## 4H-carborundum in No. 186, Ga_Si–O_i center, 4H polytype, charge 0, Cs symmetry, atom: the defect's O, with 1 C, 1 Si and 1 Ga as neighbours
r2SCAN results
largest wavenumber from the one-atom partial Hessian (rest of the lattice frozen): 958 cm-1
Einstein wavenumber along the intermediate principal axis (all other atoms fixed): 615 cm-1
Einstein-oscillator wavenumber ν̃_E for one atom vibrating along its axis of smallest force constant in an otherwise rigid lattice: 285 cm-1

## h-boron nitride, N_B–O_N center, at the measured lattice, charge +1, Cs symmetry, atom: the defect's O, with 2 B as neighbours
r2SCAN results
largest wavenumber from the one-atom partial Hessian (rest of the lattice frozen): 920 cm-1
Einstein wavenumber along the intermediate principal axis (all other atoms fixed): 671 cm-1
Einstein-oscillator wavenumber ν̃_E for one atom vibrating along its axis of smallest force constant in an otherwise rigid lattice: 399 cm-1